r2SCAN+SOC run on RhPd8 (110) surface (I4/mmm, #139), film thickness 11.6 Å finished: density of states within about 0.2 eV of the Fermi level = 2.031 states/eV per atom